Simulation summary

PBE0-D3(BJ) on r2SCAN+rVV10 geometries gives one He atom in Hf2Si2O5N2 in non-crystalline form (remark: not checked against measurements; a learned potential made the glass; in some cells a structure isn't fully relaxed) a solution energy E_sol at the lowest-energy site (gas-phase reference, negative = bound, median over 5 simulation cells) of -0.02 eV.

rev-vdW-DF2 on r2SCAN+rVV10 geometries predicts that one Ne atom in ZnSnO3 in non-crystalline form (remark: not checked against measurements; a learned potential made the glass; in some cells the energy may include a settling of the glass, or a lower site may be missing) has a solution energy E_sol at the lowest-energy site (gas-phase reference, negative = bound, median over 3 simulation cells) of 0.70 eV.